{"compound": "rhombohedral barium titanate", "system": "substitutional manganese on the barium site", "method": "r2SCAN", "d_min(Mn–O), q = +4 [angstrom]": 1.54, "Mn displacement from the ideal lattice site, charge state +4 [angstrom]": 1.20, "d_min(Mn–O), q = +1 [angstrom]": 1.91, "Mn displacement from the ideal lattice site, charge state +1 [angstrom]": 1.30}
{"compound": "Cu2O", "space_group": "Pn-3m", "system": "interstitial Mn", "method": "HSE06", "remark": "the guest may have taken a host atom's site", "d_min(Mn–O), q = +1 [angstrom]": 1.90, "d_min(Mn–O), q = 0 [angstrom]": 1.95}
{"compound": "ferroelectric lithium tantalate", "space_group": "#161", "system": "substitutional manganese on the lithium site", "method": "DD-RSH-CAM", "remark": "this charge state isn't settled", "d_min(Mn–O), q = +3 [angstrom]": 1.89, "Mn displacement from the ideal lattice site, charge state +3 [angstrom]": 0.31, "d_min(Mn–O), q = +2 [angstrom]": 1.94, "Mn displacement from the ideal lattice site, charge state +2 [angstrom]": 0.20, "d_min(Mn–O), q = +1 [angstrom]": 2.08, "Mn displacement from the ideal lattice site, charge state +1 [angstrom]": 0.05}
{"compound": "ferroelectric LiNbO3", "space_group": "R3c", "system": "Mn on Li's site", "method": "HSE06", "remark": "this charge state isn't settled", "d_min(Mn–O), q = 0 [angstrom]": 2.07, "Mn displacement from the ideal lattice site, charge state 0 [angstrom]": 0.05, "d_min(Mn–O), q = -2 [angstrom]": 2.05, "Mn displacement from the ideal lattice site, charge state -2 [angstrom]": 0.06}